formula; space group; case; functional; remark; result
ScAlN₂; No. 166; -1% equibiaxial strain in (112̄0); PET-OMat-S (machine-learned potential); -; lowest optical phonon at the zone centre (negative if imaginary) 212.4 cm⁻¹
W₂MoC₃; No. 187; uniaxial strain ∥ [112̄0]: +2%, transverse dimensions constant; PBEsol; -; density of states within about 0.2 eV of the Fermi level 0.179 states/eV per atom
Si5GeN8; Pm; -1.2% uniaxial strain along [010]; PBEsol; -; "lattice constant a 7.696 Å; lattice constant b 2.903 Å; lattice constant c 7.720 Å; density 3.607 g/cm³; mean distance to the nearest neighbour 1.738 Å; shortest distance from N to its first shell of neighbours 1.719 Å"
Cs2PtC2; P-3m1; +3% uniaxial strain along [0001]; PBEsol; -; mean transverse strain -0.542 %
PtNi₃Ge₂Si₂; No. 6; +1.5% equibiaxial strain in (001); PBE; -; "density of states within about 0.2 eV of the Fermi level 0.298 states/eV per atom; energy relative to the unstrained cell 4.432 meV/atom; mean in-plane stress, positive in tension 3.422 GPa"
tetragonal BiOCl; -; at p = 4 GPa; PET-OMat-S+D3(BJ) (machine-learned potential); without LO-TO splitting; top optical phonon 495 cm-1
Sc₃GaN₄; No. 221; -; PBE; -; energy of formation -1.4 eV/atom
Na₄TeO₅; No. 2; -1.2% equibiaxial strain in (100); PBE; -; "longest distance from Na to its first shell of neighbours 2.695 Å; strain normal to the (100) plane 0.535 %"
ZrNb₃O₈; No. 21; -; PBEsol; -; volume 12 Å³/atom
hexagonal CrSi₂; -; [0001] axis strained uniaxially by +1.2%; r2SCAN; -; lowest optical phonon at the zone centre (negative if imaginary) 210.1 cm⁻¹
C; -; two-dimensional structure, strained -0.8% along both in-plane axes; PBEsol; -; "energy relative to the unstrained cell 4.935 meV/atom; mean in-plane stress, positive in tension -3.503 N/m"
TaZrN₂; No. 174; using the TaRuN₂ cell parameters; PBE; -; "mean distance to the nearest neighbour 2.108 Å; mean distance from the Zr site to its first shell of neighbours 2.136 Å"
LaLiH₂F₂; No. 160; at p = 8 GPa; rSCAN; -; theoretical band gap 3.0 eV
Mn₂ZrTiO₆; No. 146; ε_biax = +1.5% in the (0001) plane, all other strains zero; PBE; -; largest spin moment on one atom 4.727 μB
CaMg₃H₈; No. 71; at p = 3 GPa; MACE-MPA-0 (machine-learned potential); -; volume 11 Å³/atom
Ge₅S₄Se₆; No. 164; +3.6% equibiaxial strain in (0001); r2SCAN; -; density of states within about 0.4 eV of the Fermi level 0.195 states/eV per atom